When MgGa2SiN4 (I-42m) (-3% biaxial strain in the (001) plane) is calculated with HSE, the computed lowest direct bandgap is 4.577 eV. When AgRhS2 (P3m1) is calculated with HSE, the computed Eg is 1.63 eV.